First-principles data

According to HSE06+D3(BJ), Al3Tl3Se4Te2 (#8) has a theoretical band gap Eg of 0.51 eV. At the mBEEF level, GaIn4Te3Se2 (#160) shows a theoretical band gap Eg of 0.00 eV.